{"formula": "rhombohedral NaInSe2", "sg": "R-3m", "case": "at the lattice parameters of NaInS2", "xc": "LDA (VWN)", "calculated band-gap energy [eV]": 0.8}
{"formula": "cubic PuNi3", "sg": "Pm-3m", "xc": "r²SCAN+SOC", "calculated band-gap energy [eV]": 0.0}
{"formula": "rhombohedral Co4NiCu3", "sg": "R-3m", "case": "at 7.5 gigapascals", "xc": "LDA", "calculated band-gap energy [eV]": 0.0}
{"formula": "orthorhombic CoPt3", "sg": "Cmmm", "xc": "HISS", "calculated band-gap energy [eV]": 0.0}
{"formula": "triclinic C11H24Cl6Al2Te2", "sg": "P-1", "xc": "HSE06+D3", "calculated band-gap energy [eV]": 5.3}
{"formula": "trigonal Mg2Hg3ZnS6", "sg": "P3m1", "case": "at 0.5 gigapascals", "xc": "r²SCAN0", "calculated band-gap energy [eV]": 2.4}
{"formula": "trigonal Ca2TeCl2", "sg": "P-3m1", "xc": "r²SCAN+D3(BJ)", "calculated band-gap energy [eV]": 3.1}
{"formula": "rhombohedral Au3AsSe3", "sg": "R3c", "xc": "optB88-vdW", "calculated band-gap energy [eV]": 1.1}
{"formula": "cubic HfWMn4", "sg": "F-43m", "case": "+4.5% [111] uniaxial strain", "xc": "r2SCAN", "calculated band-gap energy [eV]": 0.0}
{"formula": "trigonal H2Ca2O3", "sg": "P-3m1", "xc": "HSE06", "calculated band-gap energy [eV]": 5.5}
{"formula": "rhombohedral Hf5C4O", "sg": "R-3m", "case": "-1% [11-20] uniaxial strain", "xc": "HSE12", "calculated band-gap energy [eV]": 0.0}
{"formula": "tetragonal Cu8Ga", "sg": "I4/mmm", "xc": "HISS", "calculated band-gap energy [eV]": 0.0}
{"formula": "SrMnAl6", "sg": "P4/mmm", "xc": "HSE06", "calculated band-gap energy [eV]": 0.0}
{"formula": "Ga6AsP5", "sg": "C222", "case": "+0.8% uniaxial strain along [010]", "xc": "HSE06", "calculated band-gap energy [eV]": 2.2}
{"formula": "triclinic C8H8O2Te2", "sg": "P-1", "case": "at 3 gigapascals", "xc": "HISS+SOC", "calculated band-gap energy [eV]": 0.0}
{"formula": "monoclinic C7H5P", "sg": "Pc", "case": "at 0.5 gigapascals", "xc": "r²SCAN+D3(BJ)", "calculated band-gap energy [eV]": 2.8}
{"formula": "In3AlAs2Sb2", "sg": "P-4m2", "case": "+1.2% uniaxial strain along [100]", "xc": "SCAN", "calculated band-gap energy [eV]": 0.0}
{"formula": "ThSi2-type YSi2", "sg": "I41/amd", "case": "under biaxial strain of +1.2% in the (001) plane", "xc": "HSE06", "calculated band-gap energy [eV]": 0.0, "experimental value": "unstrained YSi2 (phase not stated): band gap 0 eV (metallic, no gap)"}
{"formula": "orthorhombic PbSnTe2", "sg": "Pmmm", "xc": "LDA", "calculated band-gap energy [eV]": 0.3}
{"formula": "trigonal TlSnSbBr6", "sg": "P312", "case": "under biaxial strain of -1.2% in the (0001) plane", "xc": "TASK", "calculated band-gap energy [eV]": 3.3}
{"formula": "tetragonal Al4As3Sb", "sg": "P-4m2", "xc": "r2SCAN", "calculated band-gap energy [eV]": 1.4}
{"formula": "Mg2ZnGeO4", "sg": "C2/m", "xc": "WC", "calculated band-gap energy [eV]": 2.0}
{"formula": "KLiTlBi", "sg": "R3m", "xc": "MVS", "calculated band-gap energy [eV]": 0.4}
{"formula": "monoclinic Sr4BiSbBr2", "sg": "P21/m", "xc": "HSEsol", "calculated band-gap energy [eV]": 1.2}